Calculated properties

According to r²SCAN+rVV10, the reaction Si-C + HCl → Si-Cl + H-C of one molecule with one Si-C bond in SiCO glass without hydrogen (carbon content 9 at.%, represented by Si42C10O64) (at one 1.89 Å bond picked as typical, with the attacked Si bonded to 2 O and 2 C, and the leaving C to 4 Si at angles of 84°, 103° and 112° to the bond, at the transition state) (remark: the glass is a bond-switching model; other bonds change too) has a Si–C distance (attacked atom to leaving atom) of 2.17 Å, a Si···Cl separation of the attacked centre and the guest molecule's Cl of 2.40 Å, a Cl(molecule)–H(transferred) distance of 1.72 Å and a separation between the departing carbon and the hydrogen being transferred of 1.18 Å.
At the r²SCAN+rVV10 level, the reaction Si-C + HBr → Si-Br + H-C of one molecule with one Si-C bond in amorphous SiOCN with 11% H (modelled as Si40O40N18C10H14) (at one 1.98 Å bond picked for a low transition state and for a low product, with the attacked Si bonded to 2 O, 1 N and 1 C, and the leaving C to 2 H and 2 Si at angles of 97°, 109° and 140° to the bond, in the product) (remark: the glass is a bond-switching model) shows a Si–C distance (attacked atom to leaving atom) of 3.57 Å, a Si···Br separation of the attacked centre and the guest molecule's Br of 2.22 Å, a Br(molecule)–H(transferred) distance of 3.91 Å and a separation between the departing carbon and the hydrogen being transferred of 1.09 Å.